r²SCAN+rVV10 gives a shorted capacitor of wurtzite Al0.67Sc0.33N (0001) between Pt(111) electrodes (8 cation planes thick, ordered alloy with zigzag chains of the rarer cation, fcc Pt strained to fit the film, abrupt single-domain model, with Ta in place of the metal of the electrode's first plane at its top interface, polarized toward the top interface) (remark: not checked against measurements; an electrode reconstructed) a Pz(mid-film structure) − Pz(layered hexagonal) at zero field of 106.1 μC cm⁻², a mid-film electric displacement of 105.9 μC cm⁻² and a relative change in out-of-plane lattice spacing from bulk to film center at the same in-plane lattice of 0.0 %.
r²SCAN+rVV10 gives the W(110)/w-Al₀.₆₇Sc₀.₃₃N(0001)/W(110) capacitor in short circuit (8 cation planes thick, ordered alloy with zigzag chains of the rarer cation, bcc W strained to fit the film, abrupt single-domain model, with 2/3 N added for each outermost cation at its top interface, polarized toward the top interface) (remark: not checked against measurements) a Pz(mid-film structure) − Pz(layered hexagonal) at zero field of 111.4 μC cm⁻², a mid-film electric displacement of 114.6 μC cm⁻², a relative change in out-of-plane lattice spacing from bulk to film center at the same in-plane lattice of 0.6 % and a mean out-of-plane polar cation–anion off-centring in the bulk material of 0.50 Å.